Computed values

G₀W₀@HSE06 gives SrCrF4 in I4/mcm a spin-conserving Eg^dir (G0W0/HSE06) of 7.47 eV, a splitting between majority- and minority-spin conduction band edges in HSE06-based G0W0 of 0.75 eV, a G0W0 quasiparticle band gap with an HSE06 starting point of 6.71 eV and an energy separation between spin-up and spin-down valence band maxima from one-shot GW on HSE06 of 4.35 eV. G₀W₀@HSE06 predicts that CdCrF6 in R-3 has a spin-conserving Eg^dir (G0W0/HSE06) of 5.00 eV, a splitting between majority- and minority-spin conduction band edges in HSE06-based G0W0 of 1.20 eV, a G0W0 quasiparticle band gap with an HSE06 starting point of 4.92 eV and an energy separation between spin-up and spin-down valence band maxima from one-shot GW on HSE06 of 1.45 eV. As measured, MnF2 (phase not stated) has a band gap of 9.9 eV (polymorph uncertain). G₀W₀@HSE06 predicts that cotunnite-type MnF2 in Pnma has a spin-conserving Eg^dir (G0W0/HSE06) of 7.65 eV, a splitting between majority- and minority-spin conduction band edges in HSE06-based G0W0 of 0.00 eV, a G0W0 quasiparticle band gap with an HSE06 starting point of 7.65 eV and an energy separation between spin-up and spin-down valence band maxima from one-shot GW on HSE06 of 0.00 eV. G₀W₀@HSE06 predicts that O3-KCrS2 has a spin-conserving Eg^dir (G0W0/HSE06) of 3.55 eV, a splitting between majority- and minority-spin conduction band edges in HSE06-based G0W0 of 0.32 eV, a G0W0 quasiparticle band gap with an HSE06 starting point of 3.32 eV and an energy separation between spin-up and spin-down valence band maxima from one-shot GW on HSE06 of 0.16 eV. G₀W₀@HSE06 gives LiVO2 in C2/m a spin-conserving Eg^dir (G0W0/HSE06) of 3.25 eV, a splitting between majority- and minority-spin conduction band edges in HSE06-based G0W0 of 0.00 eV, a G0W0 quasiparticle band gap with an HSE06 starting point of 2.78 eV and an energy separation between spin-up and spin-down valence band maxima from one-shot GW on HSE06 of 0.00 eV. G₀W₀@HSE06 predicts that FeF3 in Pm-3m has a spin-conserving Eg^dir (G0W0/HSE06) of 8.33 eV, a splitting between majority- and minority-spin conduction band edges in HSE06-based G0W0 of 0.00 eV, a G0W0 quasiparticle band gap with an HSE06 starting point of 8.33 eV and an energy separation between spin-up and spin-down valence band maxima from one-shot GW on HSE06 of 0.00 eV. G₀W₀@HSE06 predicts that LiCo2O4 in P2/m has a spin-conserving Eg^dir (G0W0/HSE06) of 2.42 eV, a splitting between majority- and minority-spin conduction band edges in HSE06-based G0W0 of 0.00 eV, a G0W0 quasiparticle band gap with an HSE06 starting point of 2.23 eV and an energy separation between spin-up and spin-down valence band maxima from one-shot GW on HSE06 of 0.00 eV. G₀W₀@HSE06 gives CsFeO2 in Fd-3m a spin-conserving Eg^dir (G0W0/HSE06) of 6.01 eV, a splitting between majority- and minority-spin conduction band edges in HSE06-based G0W0 of 0.00 eV, a G0W0 quasiparticle band gap with an HSE06 starting point of 5.66 eV and an energy separation between spin-up and spin-down valence band maxima from one-shot GW on HSE06 of 0.00 eV.